rhombohedral Ba₂OSe (No. 166) by r²SCAN+rVV10 → volume per atom 28 Å³ per atom
Cs2TlSrBr5 (C2/m) by r²SCAN → volume per atom 48 Å³ per atom